First-principles data

Cl⁺ fragment ion production via e⁻ + LaCl₂Br → LaClBr + Cl⁺ + 2e⁻ in the gas phase by r2SCAN-D4//ωB97X-D3(BJ) (remark: not checked against measurements) → 0 K thermochemical threshold energy 18.31 eV